## Zr$_2$PbP (P6$_3$/mmc), -1.5% isotropic strain within the (10-10) plane
HSE06 results
remark: doubtful: the average over energy may be far from the value at the Fermi level itself, and can even change the other way
electronic density of states near the Fermi level (within about 0.2 eV): 0.549 states/eV per atom